First-principles data

Within r2SCAN, Au at the Al position (AuAl) in 2H delafossite AlCuO2 (1 in 8) is found to have an a of 2.910 Å, a length of lattice vector c of 11.33 Å, an average distance from the dopant site to its 6 nearest neighbors of 2.135 Å and a volumetric strain based on volume per atom of 4.988 %.